DFT results

Formula  Space group  System  Functional  Result
orthorhombic NiPd2O3  Pnma  -  r2SCAN+U  ΔE_f -0.82 eV atom⁻¹
tetragonal Al2SbAs  I-42d  (1 1 0)-oriented surface  r²SCAN  surface formation energy 0.73 J/m²